PdIrCo<sub>2</sub> (P2<sub>1</sub>/m)
functional: r2SCAN
energy of formation: 0.1 eV per atom

Ru<sub>6</sub>FeW (P4/mmm)
functional: MACE-MPA-0 (machine-learned potential)
remark: not the ground state
energy of formation: 0.1 eV per atom

BaHOBr (P63mc)
functional: MACE-MPA-0 (machine-learned potential)
shear modulus (Hill average): 8.29 GPa
Young's modulus (Hill average): 22.70 GPa
elastic constant C11: 47.85 GPa
elastic constant C12: 25.77 GPa
elastic constant C13: 16.36 GPa
elastic constant C33: 49.51 GPa

Cs<sub>3</sub>H<sub>2</sub>F (Cmmm)
functional: HSE06
calculated band gap: 3.4 eV

Ag<sub>3</sub>C (P6<sub>3</sub>22)
functional: r2SCAN
density of states within about 0.2 eV of the Fermi level: 0.623 states/eV per atom

Y2S2Se (R-3m)
functional: rev-vdW-DF2
density: 4.068 g/cm³
mean distance to the nearest neighbour: 2.702 Å
lattice constant a: 4.046 Å
lattice constant c: 27.71 Å
mean distance from the Y site to its 6 nearest neighbours: 2.816 Å

NiCo<sub>5</sub>Ir<sub>4</sub> (P-6m2)
functional: PBEsol
density of states within about 0.2 eV of the Fermi level: 1.099 states/eV per atom
spin polarisation near the Fermi level: -23.05 %
largest spin moment on one atom: 1.681 μB

AlZr<sub>3</sub>O (Cmcm), +1.5% isotropic strain within the (001) plane
functional: vdW-DF3-opt1
density of states within about 0.2 eV of the Fermi level: 0.593 states/eV per atom

Ag<sub>2</sub>SbScSe<sub>4</sub> (Ama2)
functional: EV93
hole mass (harmonic mean over directions): 0.412 m_e

ZnAuPt<sub>2</sub>Ba<sub>4</sub> (P-6m2)
functional: HSE06
calculated band gap: 0.0 eV

GeBiS (C2/m)
functional: r2SCAN
density of states within about 0.2 eV of the Fermi level: 0.146 states/eV per atom

GaMnIrFe (F-43m)
functional: PBEsol
remark: without LO-TO splitting
top optical phonon: 255 cm⁻¹

Co<sub>4</sub>Fe<sub>4</sub>SiGe<sub>3</sub> (Cc)
functional: HSE06
remark: doubtful: it includes the strain energy of another functional's geometry
energy of formation: 0.0 eV per atom

ZrCrN<sub>2</sub> (C2/m), ferromagnetic alignment
functional: BLYP
net moment: 0.6 μB per atom

In<sub>2</sub>Ag<sub>2</sub>MgSr (P-3m1), +1% isotropic strain within the (0001) plane
functional: HSE06
density of states within about 0.2 eV of the Fermi level: 0.376 states/eV per atom
mean in-plane stress, positive in tension: 1.231 GPa

Sc<sub>4</sub>CSeS<sub>2</sub> (P-1), -1.2% isotropic strain within the (001) plane
functional: PET-OMat-S (machine-learned potential)
energy relative to the unstrained cell: 3.047 meV/atom
mean in-plane stress, positive in tension: -2.427 GPa